First-principles data

With PBEsol + non-self-consistent spin-orbit coupling on rescaled r²SCAN geometries, we obtain for a free-standing 3.01 nm thick (11-20) film of Os (space group P63/mmc) (22 atomic layers, 300 K, current along [0001]) (remark: not checked against measurements; functionals differ widely on its moments) a ballistic conductance per width of 32.2 G₀/nm, a ballistic conductance per cross-sectional area of 0.829 ×10¹⁵ S/m², a ratio to the bulk's ballistic conductance per area of 0.595 and a ratio to the bulk's conductivity (at the same constant relaxation time) of 0.378.

Calculations on a freestanding 0.75-nm-thick (101)-oriented thin film of CuAl2 (space group No. 140) (12 atomic layers thick, terminated on each side by Al 0.34 Å above the next Cu plane before relaxation, ordered top-side N adsorption at 4.3×10¹⁴ atoms/cm², [1-1-1] transport at 300 K) with PBEsol on rescaled r²SCAN geometries (remark: not checked against measurements; partly reconstructed from the ideal cut) yield a ballistic conductance per width of 4.19 G₀/nm, a ballistic conductance per cross-sectional area of 0.433 ×10¹⁵ S/m², a ratio to the bulk's ballistic conductance per area of 0.440, a ratio to the bulk's conductivity (at the same constant relaxation time) of 0.289 and a ratio to the clean film's ballistic conductance (along the same crystal direction) of 0.649.

With r2SCAN, we obtain for a freestanding 0.56-nm-thick (100)-oriented thin film of PdSi (space group No. 62) (8 atomic layers thick, terminated on each side by Si 0.97 Å above the next Pd plane before relaxation, current in the [001] direction at 300 K) (remark: not checked against measurements) a ballistic conductance per width (Fermi level shifted by -0.2 eV) of 3.83 G₀/nm, a ballistic conductance per width (Fermi level shifted by -0.1 eV) of 3.28 G₀/nm, a ballistic conductance per width (Fermi level shifted by +0.1 eV) of 2.11 G₀/nm and a ballistic conductance per width (Fermi level shifted by +0.2 eV) of 2.58 G₀/nm.

With PBEsol on rescaled r²SCAN geometries, we obtain for a freestanding 0.46-nm-thick (111)-oriented thin film of Mo (space group No. 229) (number of atomic layers: 5, T: 300 K, transport axis: [1-21]) (remark: not checked against measurements; very sensitive to the Fermi level) a ballistic conductance per width of 1.56 G₀/nm, a ballistic conductance per cross-sectional area of 0.268 ×10¹⁵ S/m², a ratio to the bulk's ballistic conductance per area of 0.209 and a ratio to the bulk's conductivity (at the same constant relaxation time) of 0.0713.

Calculations on a freestanding 1.65-nm-thick (101)-oriented thin film of Pt2Si (space group No. 139) (15 atomic layers thick, terminated on each side by Pt 0.82 Å above the next Si plane before relaxation, current in the [010] direction at 300 K) with r2SCAN (remark: not checked against measurements) yield a ballistic conductance per width of 9.89 G₀/nm, a ballistic conductance per cross-sectional area of 0.466 ×10¹⁵ S/m², a ratio to the bulk's ballistic conductance per area of 0.937 and a ratio to the bulk's conductivity (at the same constant relaxation time) of 0.727.

With PBEsol on rescaled r²SCAN geometries, we obtain for a freestanding 3.1-nm-thick (0001)-oriented thin film of Al3Ir (space group No. 194) (24 atomic planes, both surfaces ending in Al 1.32 Å above the adjacent Al/Ir plane as cut, [1-100] transport direction, at 300 K) (remark: not checked against measurements) a ballistic conductance per width (Fermi level shifted by -0.2 eV) of 12.5 G₀/nm, a ballistic conductance per width (Fermi level shifted by -0.1 eV) of 12.5 G₀/nm, a ballistic conductance per width (Fermi level shifted by +0.1 eV) of 12.2 G₀/nm and a ballistic conductance per width (Fermi level shifted by +0.2 eV) of 12.6 G₀/nm.

With PBEsol on rescaled r²SCAN geometries, we obtain for a free-standing 3.95 nm thick (110) film of OsSi (space group Pm-3m) (19 atomic layers, 300 K, current along [001]) (remark: not checked against measurements) a ballistic conductance per width (Fermi level shifted by -0.2 eV) of 27.7 G₀/nm, a ballistic conductance per width (Fermi level shifted by -0.1 eV) of 25.8 G₀/nm, a ballistic conductance per width (Fermi level shifted by +0.1 eV) of 25.1 G₀/nm and a ballistic conductance per width (Fermi level shifted by +0.2 eV) of 25.9 G₀/nm.

Calculations on a freestanding 1.19-nm-thick (101)-oriented thin film of MoSi2 (space group No. 139) (12 atomic layers thick, terminated on each side by Si 0.99 Å above the next Mo plane before relaxation, ordered top-side N adsorption at 7.4×10¹⁴ atoms/cm², [1-1-1] transport at 300 K) with PBEsol on rescaled r²SCAN geometries (remark: not checked against measurements; partly reconstructed from the ideal cut) yield a ballistic conductance per width of 4.50 G₀/nm, a ballistic conductance per cross-sectional area of 0.295 ×10¹⁵ S/m², a ratio to the bulk's ballistic conductance per area of 1.89, a ratio to the bulk's conductivity (at the same constant relaxation time) of 0.800 and a ratio to the clean film's ballistic conductance (along the same crystal direction) of 0.711.

With RPBE on rescaled r²SCAN geometries, we obtain for a freestanding 1.3-nm-thick (0001)-oriented thin film of TaN (space group No. 187) (9-atomic-layer slab, Ta termination on both surfaces, ordered F overlayer adsorbed on the upper one at a coverage of 6.7 atoms/nm², 300 K, current ∥ [1-100]) (remark: not checked against measurements; a slightly lower magnetic state may exist) a ballistic conductance per width of 5.22 G₀/nm, a ballistic conductance per cross-sectional area of 0.309 ×10¹⁵ S/m², a ratio to the bulk's ballistic conductance per area of 7.47 and a ratio to the bulk's conductivity (at the same constant relaxation time) of 6.32.

With r2SCAN, we obtain for a freestanding 1.13-nm-thick (10-10)-oriented thin film of VSi2 (space group No. 180) (atomic layers: 17, termination: Si on both faces, as-cut spacing to next Si layer: 0.64 Å, temperature: 300 K, transport direction: [0001]) (remark: not checked against measurements; magnetic here, unlike the bulk, perhaps spuriously; functionals differ widely on its moments) a ballistic conductance per width (Fermi level shifted by -0.2 eV) of 4.11 G₀/nm, a ballistic conductance per width (Fermi level shifted by -0.1 eV) of 3.47 G₀/nm, a ballistic conductance per width (Fermi level shifted by +0.1 eV) of 3.66 G₀/nm and a ballistic conductance per width (Fermi level shifted by +0.2 eV) of 4.37 G₀/nm.

With RPBE on rescaled r²SCAN geometries, we obtain for a free-standing 1.13 nm thick (101) film of W2N (space group I41/amd) (18 atomic layers, both faces W-terminated and cut 0.94 Å above the next N/W layer, 300 K, current along [1-1-1]) (remark: not checked against measurements; functionals differ widely on its moments) a ballistic conductance per width of 6.10 G₀/nm, a ballistic conductance per cross-sectional area of 0.414 ×10¹⁵ S/m², a ratio to the bulk's ballistic conductance per area of 0.507, a ratio to the bulk's conductivity (at the same constant relaxation time) of 0.263 and a share of the ballistic conductance in the majority spin channel of 50 %.

Calculations on a free-standing 1.26 nm thick (101) film of Ru2Al3 (space group I4/mmm) (21 atomic layers, both faces Al-terminated and cut 0.58 Å above the next Al layer, 300 K, current along [010]) with r2SCAN (remark: not checked against measurements) yield a ballistic conductance per width of 8.37 G₀/nm, a ballistic conductance per cross-sectional area of 0.514 ×10¹⁵ S/m², a ratio to the bulk's ballistic conductance per area of 1.05 and a ratio to the bulk's conductivity (at the same constant relaxation time) of 0.769.

Calculations on a freestanding 1.24-nm-thick (010)-oriented thin film of TiSi2 (space group No. 70) (j ∥ [10-1], 300 K, a < b < c setting, 18 layers of atoms, top and bottom cleaved 0.72 Å beyond the next Ti layer to expose Si, top covered with an ordered array of 4.9 H adatoms per nm²) with RPBE on rescaled r²SCAN geometries (remark: not checked against measurements) yield a ballistic conductance per width of 6.20 G₀/nm, a ballistic conductance per cross-sectional area of 0.385 ×10¹⁵ S/m², a ratio to the bulk's ballistic conductance per area of 0.669, a ratio to the bulk's conductivity (at the same constant relaxation time) of 0.411 and a ratio to the clean film's ballistic conductance (along the same crystal direction) of 0.843.

Calculations on a freestanding 0.83-nm-thick (110)-oriented thin film of PtAl2 (space group No. 225) (number of atomic layers: 4, T: 300 K, transport axis: [001]) with PBEsol + non-self-consistent spin-orbit coupling on rescaled r²SCAN geometries (remark: not checked against measurements) yield a ballistic conductance per width of 6.32 G₀/nm, a ballistic conductance per cross-sectional area of 0.588 ×10¹⁵ S/m², a ratio to the bulk's ballistic conductance per area of 0.676 and a ratio to the bulk's conductivity (at the same constant relaxation time) of 0.402.

With r2SCAN, we obtain for a freestanding 1.19-nm-thick (111)-oriented thin film of Au (space group No. 225) (slab of 5 atomic layers, ordered N adlayer (6.8 atoms/nm²) on the top surface, 300 K, transport along [1-21]) (remark: not checked against measurements; the adsorbed layer is unstable against desorbing as molecules) a ballistic conductance per width (Fermi level shifted by -0.2 eV) of 10.0 G₀/nm, a ballistic conductance per width (Fermi level shifted by -0.1 eV) of 9.62 G₀/nm, a ballistic conductance per width (Fermi level shifted by +0.1 eV) of 8.32 G₀/nm and a ballistic conductance per width (Fermi level shifted by +0.2 eV) of 7.88 G₀/nm.

With PBEsol + non-self-consistent spin-orbit coupling on rescaled r²SCAN geometries, we obtain for a freestanding 1.22-nm-thick (100)-oriented thin film of PtAl (space group No. 198) (ordered adsorption of 4.2 N atoms per nm² on the upper surface of a film 10 atomic layers thick, both surfaces ending in Al/Pt and cut 0.92 Å above the next Al/Pt layer, current flow at 300 K along the in-plane <100> direction that conducts less) (remark: not checked against measurements) a ballistic conductance per width of 3.31 G₀/nm, a ballistic conductance per cross-sectional area of 0.211 ×10¹⁵ S/m², a ratio to the bulk's ballistic conductance per area of 1.07, a ratio to the bulk's conductivity (at the same constant relaxation time) of 0.798 and a ratio to the clean film's ballistic conductance (along the same crystal direction) of 0.737.